formula & space group & system & functional & remark & result \\
\hline
AsCoS & P2$_{1}$3 & - & HSE & - & calculated E$_{g}$ (direct) 2.09 eV \\
Fe$_{2}$Mn$_{2}$RhZn & P4/nmm & - & r²SCAN & - & largest local moment 3.80 Bohr magnetons; saturation magnetisation μ_0M_s 0.00 T; absolute value of the spin polarization at E$_{F}$ 0.0 %; E(lowest non-FM order) − E(FM) -139 meV per magnetic atom \\
AcO$_{6}$Ra$_{2}$Sb & C2/m & - & HSE & - & calculated E$_{g}$ (direct) 5.23 eV; volumetric mass density 8.68 g/cc; energy above the convex hull of competing phases -55 meV/atom \\
Rh3Sn2Ge2 & I213 & - & r²SCAN & - & calculated energy gap 0.00 eV \\
AsSr$_{2}$ & R$\bar{3}$m & - & r²SCAN & - & magnetic moment per atom 0.00 μB/atom \\
I$_{3}$Lu$_{2}$S$_{3}$Sb & P2$_{1}$/m & - & r2SCAN+D4 & - & atomic volume 33.6 A^3/atom \\
Pt$_{2}$Sr & Fd$\bar{3}$m & - & r²SCAN & - & ΔH$_{f}$ -0.95 eV atom⁻¹ \\
BiNa$_{3}$O$_{8}$OsV & P1 & - & r²SCAN & - & magnetic moment per atom 0.00 μB/atom \\
Ca$_{4}$CrFe$_{3}$O$_{8}$ & P$\bar{4}$2m & - & r²SCAN & - & volumetric mass density 4.33 g/cc; energy above the convex hull of competing phases 113 meV/atom; cohesive energy 5.38 eV atom⁻¹; density of states at the Fermi energy 0.07 per eV per atom \\
La2Os2Zn & Immm & - & r²SCAN & - & ΔH$_{f}$ -0.18 eV atom⁻¹ \\
F$_{3}$Fe$_{2}$Li$_{2}$O$_{8}$S$_{2}$ & R3 & element: Li & PBEsol+U+V (each end's U and V by linear response) & - & average potential vs. Li metal for complete Li removal, calculated with PBEsol+U+V 4.35 V \\
CeCu3Ir4O12 & Im-3, #204 & - & r2SCAN+U & the magnetic order is undecided & magnetic moment per atom 0.00 μB/atom \\